Calculated properties

alpha-Ge, Bi–C complex (Bi_Ge–C_Ge), experimental lattice constants, 0 charge state, S = 1/2, approximate C_3v symmetry | r²SCAN on HSE06 geometries | net unpaired spin on all bismuth atoms combined 0.05 electrons | net unpaired spin on all carbon atoms combined 0.35 electrons | net unpaired spin on all germanium atoms combined 0.60 electrons